Calculated properties

gas-phase protonolysis TS for Ta(NH2)2Cl3 + NH3 → Ta(NH2)3Cl2 + HCl, singlet path by ωB97X-D3(BJ) => Ta-Cl distance (breaking bond) 3.58 Å, Ta-Cl Mayer bond order (breaking bond) 0.14, H-N distance (breaking bond) 1.44 Å, H-N Mayer bond order (breaking bond) 0.28, Ta-N distance (forming bond) 2.09 Å, Ta-N Mayer bond order (forming bond) 0.88
gas-phase reaction between Ta(CH3)3Cl2 and CH3 yielding Ta(CH3)3Cl and CH3Cl by abstraction by ωB97X-D3(BJ) => Ta-Cl distance (reacting bond in the first reactant) 2.33 Å, Ta-Cl Mayer bond order (reacting bond in the first reactant) 1.11, Hirshfeld charge on the Ta in the first reactant 0.68 e
gas-phase proton-transfer reaction TaCl5 + HBr → TaBrCl4 + HCl by ωB97X-D3(BJ) => Ta-Cl distance (reacting bond in the first reactant) 2.27 Å, Ta-Cl Mayer bond order (reacting bond in the first reactant) 1.22, Hirshfeld charge on the Ta in the first reactant 0.61 e, H-Br distance (reacting bond in the second reactant) 1.42 Å, H-Br Mayer bond order (reacting bond in the second reactant) 0.99